Na2MgZnAs2 [P-4m2] / PBEsol (remark: without LO-TO splitting) / highest zone-center phonon: 283 cm⁻¹
KTlI2 [R3m], +4.5% [11-20] uniaxial strain / r2SCAN / energy relative to the unstrained cell: 2.660 meV/atom / uniaxial stress, positive in tension: 0.424 GPa
AuGaSSe [R3m] / optB88-vdW (remark: doubtful: it includes the strain energy of another functional's geometry) / formation energy: -0.13 eV per atom
TaTi2C3 [P-6m2] / HSE06 / theoretical band gap: 0.00 eV
DyV2O6 [P-31m] / r2SCAN / volume: 11.5 Å³ per atom
AuPd2Sn [P4/mmm] / PBEsol / formation energy: -0.39 eV per atom
Ag2ZrSeTe2 [Cmc21] / r2SCAN / density: 6.713 g/cm³ / mean distance to the nearest neighbour: 2.697 Å / lattice constant a: 13.65 Å / lattice constant b: 6.887 Å / lattice constant c: 6.748 Å / mean distance from the Zr site to its 4 nearest neighbours: 2.755 Å
MgZn3Hg2S5Se [Cm] / LDA (remark: doubtful: it includes the strain energy of another functional's geometry) / formation energy: -0.72 eV per atom
WNi2Al3 [P4/mmm] / HSE06 / theoretical band gap: 0.00 eV
TlNaAg2Se2 [P-3m1] / PET-MAD-S 1.6 (machine-learned potential) / lowest optical phonon at the zone centre (negative if imaginary): 11.04 cm⁻¹
Ga3InAs2Sb2 [Pmm2] / PET-OMAD-S (machine-learned potential) / shear modulus (Hill average): 27.06 GPa / Young's modulus (Hill average): 69.32 GPa / Poisson's ratio (Hill average): 0.281 / Vickers hardness (empirical estimate): 4.086 GPa / longitudinal speed of sound in a polycrystal: 4.007 km/s / transverse speed of sound in a polycrystal: 2.212 km/s
Zr3W2 [I4/mmm] / PBEsol (remark: without LO-TO splitting) / highest zone-center phonon: 211 cm⁻¹
GdCo2Ge2 [I4/mmm] / SOGGA (remark: not the ground state) / magnetic moment: 1.42 μB per atom
Hg3ZnS4 [R3m] / Stillinger-Weber (force field) / volume: 23.7 Å³ per atom
NbAuLi [Cmme] / PBEsol / lowest optical phonon at the zone centre (negative if imaginary): 41.47 cm⁻¹
NaLiBe2P2 [P-3m1] / optB86b-vdW / hole mass (harmonic mean over directions): 0.458 m_e